Calculated properties

Within HSE06, FeIr3Rh12 (P4/mmm) is found to have a formation energy of -0.07 eV per atom.
BaCoO6Os (P312) was studied in r2SCAN, where its formation energy equals -1.70 eV per atom.
CuHfPd2 (I4/mmm) was studied in HSE06 (remark: doubtful: it includes the strain energy of another functional's geometry), where its formation energy equals -0.75 eV per atom.
Within WC, Sr3AsBi (Pmmn) (remark: doubtful: it includes the strain energy of another functional's geometry) is found to have a formation energy of -1.04 eV per atom.
Mg8Pt4Pd2ZnIn (P2/m) was studied in HSE06, where its formation energy equals -0.74 eV per atom.
Br6MgSc2 (C2/m) was studied in N12 (remark: doubtful: it includes the strain energy of another functional's geometry), where its formation energy equals -1.43 eV per atom.
Within MACE-MPA-0 (machine-learned potential), Al4Cd3Ga4LiTi4 (Fmm2) is found to have a formation energy of -0.25 eV per atom.
Within LDA, Ag2BaGe2 (I4/mmm) (remark: doubtful: it includes the strain energy of another functional's geometry) is found to have a formation energy of -0.36 eV per atom.
Within r2SCAN, F3HgNa (R3c) is found to have a formation energy of -2.13 eV per atom.
Within r2SCAN, Ca6HfS6Se2 (Fm-3m) is found to have a formation energy of -2.28 eV per atom.
Within BEEF-vdW, RhPt3 (R-3m) (remark: doubtful: it includes the strain energy of another functional's geometry) is found to have a formation energy of 0.02 eV per atom.
Within r2SCAN, Al4S3Te (Pm-3m) is found to have a formation energy of -0.37 eV per atom.
Within HSE06+D3(BJ), C2SSe3Ta4 (Pm) is found to have a formation energy of -0.99 eV per atom.
Hf2Pt2AlBi (I-42d) was studied in PET-MAD-S 1.6 (machine-learned potential), where its formation energy equals -0.92 eV per atom.
CuHf4Zn3 (P4/mmm) was studied in PBEsol, where its formation energy equals -0.18 eV per atom.
CdHg5O6 (P-1) was studied in SevenNet-0+D3(BJ) (machine-learned potential), where its formation energy equals -0.48 eV per atom.